Simulation summary

Task: estimate the ωB97M-V/SMD//B3LYP-D4 with no outer waters result for the aqueous species Pb(C2H7NO)(H2O)4²⁺ (distorted pentagonal pyramidal, singlet, ligand bound by 1 alcohol OH and 1 amine N, protonated at coordinated alcohol O; ligand, in any protonation state: ethanolamine).
Answer: highest occupied orbital eigenvalue ε_H -10.248 eV, LUMO eigenvalue (state may have diffuse character) 0.543 eV, implicit-solvent free energy of solvation -850.3 kJ/mol and total dipole moment (COM origin) 3.39 D

Task: estimate the ωB97M-V/SMD//B3LYP-D4 with no outer waters result for MnO3(OH)⁻ (aq) (tetrahedral, doublet).
Answer: highest occupied orbital eigenvalue ε_H -9.672 eV, LUMO eigenvalue (state may have diffuse character) -1.579 eV, implicit-solvent free energy of solvation -260.6 kJ/mol and total dipole moment (COM origin) 2.39 D

Q: What does ωB97M-V/SMD//B3LYP-D4 with no outer waters give for the aqueous species Au(C3H4N2)(OH)(H2O)2²⁺ (square planar, singlet, ligand bound by 1 ring N, protonated at ring N; ligand, in any protonation state: imidazole)?
A: The highest occupied orbital eigenvalue ε_H is -9.936 eV, the LUMO eigenvalue (state may have diffuse character) is -1.633 eV, the implicit-solvent free energy of solvation is -893.4 kJ/mol and the total dipole moment (COM origin) is 5.89 D.

Q: What does ωB97M-V/SMD//B3LYP-D4 with no outer waters give for aqueous [CeF(OH)(H2O)6]²⁺ (square antiprismatic, singlet)?
A: The highest occupied orbital eigenvalue ε_H is -11.699 eV, the LUMO eigenvalue (state may have diffuse character) is -1.877 eV, the implicit-solvent free energy of solvation is -1019.5 kJ/mol and the total dipole moment (COM origin) is 17.94 D.

Q: What does ωB97M-V/SMD//B3LYP-D4 with no outer waters give for aqueous [Si(C4H3O6)(OH)3]²⁻ (trigonal bipyramidal, singlet, ligand bound by 1 alcohol O and 1 carboxyl O, protonated at alcohol O; ligand, in any protonation state: L-tartrate)?
A: The highest occupied orbital eigenvalue ε_H is -9.588 eV, the LUMO eigenvalue (state may have diffuse character) is 0.840 eV, the implicit-solvent free energy of solvation is -790.2 kJ/mol and the total dipole moment (COM origin) is 10.07 D.

Q: What does ωB97M-V/SMD//B3LYP-D4 with no outer waters give for the aqueous species CeO(H2O)6²⁺ (pentagonal bipyramidal, S = 0)?
A: The highest occupied orbital eigenvalue ε_H is -11.050 eV, the LUMO eigenvalue (state may have diffuse character) is -0.333 eV, the implicit-solvent free energy of solvation is -1016.9 kJ/mol and the total dipole moment (COM origin) is 16.04 D.

Q: What does ωB97M-V/SMD//B3LYP-D4 with no outer waters give for the aqueous species La(H2PO4)(H2O)8²⁺ (tricapped trigonal prismatic, singlet, ligand bound by 1 phosphoryl O, protonated at phosphoryl O ×2; ligand, in any protonation state: phosphate)?
A: The highest occupied orbital eigenvalue ε_H is -10.841 eV, the LUMO eigenvalue (state may have diffuse character) is 0.267 eV, the implicit-solvent free energy of solvation is -964.6 kJ/mol and the total dipole moment (COM origin) is 16.84 D.

Q: What does ωB97M-V/SMD//B3LYP-D4 with no outer waters give for AsCl4⁻ (aq) (distorted seesaw, singlet)?
A: The highest occupied orbital eigenvalue ε_H is -8.857 eV, the LUMO eigenvalue (state may have diffuse character) is 0.314 eV, the implicit-solvent free energy of solvation is -189.2 kJ/mol and the total dipole moment (COM origin) is 0.71 D.

Q: What does ωB97M-V/SMD//B3LYP-D4 with no outer waters give for Zr(HPO4)(OH)3(H2O)2⁻ (aq) (distorted octahedral, singlet, ligand bound by 1 phosphoryl O, protonated at phosphoryl O; ligand, in any protonation state: phosphate)?
A: The highest occupied orbital eigenvalue ε_H is -9.923 eV, the LUMO eigenvalue (state may have diffuse character) is 0.679 eV, the implicit-solvent free energy of solvation is -332.2 kJ/mol and the total dipole moment (COM origin) is 6.00 D.

Q: What does ωB97M-V/SMD//B3LYP-D4 with no outer waters give for the aqueous species Al(C2HO4)(H2O)4²⁺ (octahedral, singlet, ligand bound by 2 carboxyl O, protonated at carboxyl O; ligand, in any protonation state: oxalate)?
A: The highest occupied orbital eigenvalue ε_H is -11.172 eV, the LUMO eigenvalue (state may have diffuse character) is -0.076 eV, the implicit-solvent free energy of solvation is -1007.8 kJ/mol and the total dipole moment (COM origin) is 19.27 D.

Q: What does ωB97M-V/SMD//B3LYP-D4 with no outer waters give for [Au(C2O4)(OH)(H2O)] in aqueous solution (square planar, singlet, ligand bound by 2 carboxyl O; ligand, in any protonation state: oxalate)?
A: The highest occupied orbital eigenvalue ε_H is -10.618 eV, the LUMO eigenvalue (state may have diffuse character) is -1.427 eV, the implicit-solvent free energy of solvation is -144.2 kJ/mol and the dipole moment is 14.48 D.

Q: What does ωB97M-V/SMD//B3LYP-D4 with no outer waters give for [Al(C4H2O4)(H2O)4]⁺(aq) (octahedral, singlet, ligand bound by 2 carboxyl O; ligand, in any protonation state: maleate)?
A: The highest occupied orbital eigenvalue ε_H is -10.219 eV, the LUMO eigenvalue (state may have diffuse character) is 0.283 eV, the implicit-solvent free energy of solvation is -513.4 kJ/mol and the total dipole moment (COM origin) is 24.04 D.

Task: estimate the ωB97M-V/SMD//B3LYP-D4 with no outer waters result for the aqueous species CeBr(H2O)8²⁺ (tricapped trigonal prismatic, doublet).
Answer: highest occupied orbital eigenvalue ε_H -9.317 eV, LUMO eigenvalue (state may have diffuse character) 0.196 eV, implicit-solvent free energy of solvation -966.9 kJ/mol and total dipole moment (COM origin) 19.15 D

Task: estimate the ωB97M-V/SMD//B3LYP-D4 with no outer waters result for the aqueous species Zn(NH3)2(H2O)4²⁺ (octahedral, S = 0).
Answer: highest occupied orbital eigenvalue ε_H -11.000 eV, LUMO eigenvalue (state may have diffuse character) 0.437 eV, implicit-solvent free energy of solvation -857.1 kJ/mol and total dipole moment (COM origin) 4.73 D

Q: What does ωB97M-V/SMD//B3LYP-D4 with no outer waters give for [TeF(OH)3(H2O)] in aqueous solution (distorted tetragonal pyramidal, singlet)?
A: The highest occupied orbital eigenvalue ε_H is -10.385 eV, the LUMO eigenvalue (state may have diffuse character) is 0.528 eV, the implicit-solvent free energy of solvation is -141.4 kJ/mol and the dipole moment is 11.74 D.

Q: What does ωB97M-V/SMD//B3LYP-D4 with no outer waters give for [SbCl2(OH)3]2- in aqueous media (roughly square pyramidal, singlet)?
A: The highest occupied orbital eigenvalue ε_H is -8.512 eV, the LUMO eigenvalue (state may have diffuse character) is 0.948 eV, the implicit-solvent free energy of solvation is -743.8 kJ/mol and the total dipole moment (COM origin) is 4.92 D.

Q: What does ωB97M-V/SMD//B3LYP-D4 with no outer waters give for [Cu(C6H5O2)(H2O)3]⁺(aq) (square pyramidal, doublet, ligand bound by 1 phenolic O and 1 phenolic OH, protonated at coordinated phenolic O; ligand, in any protonation state: catecholate)?
A: The highest occupied orbital eigenvalue ε_H is -8.083 eV, the LUMO eigenvalue (state may have diffuse character) is -0.889 eV, the implicit-solvent free energy of solvation is -322.1 kJ/mol and the total dipole moment (COM origin) is 12.53 D.

Task: estimate the ωB97M-V/SMD//B3LYP-D4 with no outer waters result for C3H10N2 dissolved in water (singlet; ligand, in any protonation state: 1,3-diaminopropane).
Answer: highest occupied orbital eigenvalue ε_H -8.864 eV, LUMO eigenvalue (state may have diffuse character) 1.436 eV, implicit-solvent free energy of solvation -39.0 kJ/mol and dipole moment 2.44 D

Task: estimate the ωB97M-V/SMD//B3LYP-D4 with no outer waters result for the aqueous [Au(C3H4N2)(H2O)3]³⁺ ion (square planar, singlet, ligand bound by 1 ring N, protonated at ring N; ligand, in any protonation state: imidazole).
Answer: highest occupied orbital eigenvalue ε_H -10.127 eV, LUMO eigenvalue (state may have diffuse character) -2.750 eV, implicit-solvent free energy of solvation -1886.9 kJ/mol and total dipole moment (COM origin) 1.22 D

Task: estimate the ωB97M-V/SMD//B3LYP-D4 with no outer waters result for [PbF(OH)(H2O)2] in aqueous solution (seesaw geometry, singlet state).
Answer: highest occupied orbital eigenvalue ε_H -9.608 eV, LUMO eigenvalue (state may have diffuse character) 0.800 eV, implicit-solvent free energy of solvation -166.4 kJ/mol and dipole moment 10.86 D

Task: estimate the ωB97M-V/SMD//B3LYP-D4 with no outer waters result for TeO(HO2)2(OH)3⁻ (aq) (octahedral, singlet, ligand bound by 2 O, protonated at O ×2; ligand, in any protonation state: peroxide).
Answer: highest occupied orbital eigenvalue ε_H -9.619 eV, LUMO eigenvalue (state may have diffuse character) -0.285 eV, implicit-solvent free energy of solvation -304.9 kJ/mol and total dipole moment (COM origin) 7.84 D

Task: estimate the ωB97M-V/SMD//B3LYP-D4 with no outer waters result for [CoF4(OH)(H2O)]2- in aqueous media (octahedral, S = 0).
Answer: highest occupied orbital eigenvalue ε_H -9.600 eV, LUMO eigenvalue (state may have diffuse character) 1.037 eV, implicit-solvent free energy of solvation -972.2 kJ/mol and total dipole moment (COM origin) 7.55 D

Q: What does ωB97M-V/SMD//B3LYP-D4 with no outer waters give for [Ni(C2H2N3)(H2O)5]⁺(aq) (octahedral, triplet, ligand bound by 1 ring N; ligand, in any protonation state: 1,2,3-triazole)?
A: The highest occupied orbital eigenvalue ε_H is -9.346 eV, the LUMO eigenvalue (state may have diffuse character) is 0.532 eV, the implicit-solvent free energy of solvation is -309.9 kJ/mol and the total dipole moment (COM origin) is 8.10 D.

Q: What does ωB97M-V/SMD//B3LYP-D4 with no outer waters give for [Zn(C3H6NO3)(H2O)4]⁺(aq) (octahedral, singlet, ligand bound by 1 amine N and 1 carboxyl O, protonated at alcohol O; ligand, in any protonation state: L-serinate)?
A: The highest occupied orbital eigenvalue ε_H is -9.924 eV, the LUMO eigenvalue (state may have diffuse character) is 0.430 eV, the implicit-solvent free energy of solvation is -419.1 kJ/mol and the total dipole moment (COM origin) is 18.08 D.

Task: estimate the ωB97M-V/SMD//B3LYP-D4 with no outer waters result for the aqueous species In(C2F3O2)(H2O)5²⁺ (octahedral, singlet, ligand bound by 1 carboxyl O; ligand, in any protonation state: trifluoroacetate).
Answer: highest occupied orbital eigenvalue ε_H -11.322 eV, LUMO eigenvalue (state may have diffuse character) -0.105 eV, implicit-solvent free energy of solvation -1054.9 kJ/mol and total dipole moment (COM origin) 28.12 D

Task: estimate the ωB97M-V/SMD//B3LYP-D4 with no outer waters result for the aqueous species Cr(HO2)(H2O)5²⁺ (octahedral, quartet, ligand bound by 1 O, protonated at O; ligand, in any protonation state: peroxide).
Answer: highest occupied orbital eigenvalue ε_H -10.262 eV, LUMO eigenvalue (state may have diffuse character) 0.041 eV, implicit-solvent free energy of solvation -997.6 kJ/mol and total dipole moment (COM origin) 12.33 D

Task: estimate the ωB97M-V/SMD//B3LYP-D4 with no outer waters result for aqueous [Ni(CH3S)(H2O)5]⁺ (octahedral, triplet, ligand bound by 1 thiol S; ligand, in any protonation state: methanethiolate).
Answer: highest occupied orbital eigenvalue ε_H -7.902 eV, LUMO eigenvalue (state may have diffuse character) 0.495 eV, implicit-solvent free energy of solvation -323.3 kJ/mol and total dipole moment (COM origin) 8.56 D

Q: What does ωB97M-V/SMD//B3LYP-D4 with no outer waters give for [MoO3(C6H5O)(OH)]2- in aqueous media (trigonal bipyramidal, singlet, ligand bound by 1 phenolic O; ligand, in any protonation state: phenolate)?
A: The highest occupied orbital eigenvalue ε_H is -7.846 eV, the LUMO eigenvalue (state may have diffuse character) is 0.830 eV, the implicit-solvent free energy of solvation is -834.0 kJ/mol and the total dipole moment (COM origin) is 9.03 D.

Q: What does ωB97M-V/SMD//B3LYP-D4 with no outer waters give for the aqueous [Ir(NH3)(H2O)5]³⁺ ion (octahedral, S = 0)?
A: The highest occupied orbital eigenvalue ε_H is -10.516 eV, the LUMO eigenvalue (state may have diffuse character) is 0.258 eV, the implicit-solvent free energy of solvation is -1964.8 kJ/mol and the total dipole moment (COM origin) is 3.76 D.

Task: estimate the ωB97M-V/SMD//B3LYP-D4 with no outer waters result for Sb(C2H4NO2)(OH)3⁻ (aq) (seesaw, singlet, ligand bound by 1 amine N; ligand, in any protonation state: glycinate).
Answer: highest occupied orbital eigenvalue ε_H -8.940 eV, LUMO eigenvalue (state may have diffuse character) 1.018 eV, implicit-solvent free energy of solvation -325.8 kJ/mol and total dipole moment (COM origin) 15.23 D

Q: What does ωB97M-V/SMD//B3LYP-D4 with no outer waters give for aqueous [In(C2H3N3)(H2O)5]³⁺ (octahedral, singlet, ligand bound by 1 ring N, protonated at ring N; ligand, in any protonation state: 1,2,3-triazole)?
A: The highest occupied orbital eigenvalue ε_H is -10.700 eV, the LUMO eigenvalue (state may have diffuse character) is -0.134 eV, the implicit-solvent free energy of solvation is -1794.5 kJ/mol and the total dipole moment (COM origin) is 7.27 D.

Task: estimate the ωB97M-V/SMD//B3LYP-D4 with no outer waters result for MoO2(C3H4O3)(OH)(H2O)⁻ (aq) (distorted octahedral, singlet, ligand bound by 1 alcohol O and 1 carboxyl O; ligand, in any protonation state: L-lactate).
Answer: highest occupied orbital eigenvalue ε_H -9.802 eV, LUMO eigenvalue (state may have diffuse character) 0.386 eV, implicit-solvent free energy of solvation -286.5 kJ/mol and total dipole moment (COM origin) 7.15 D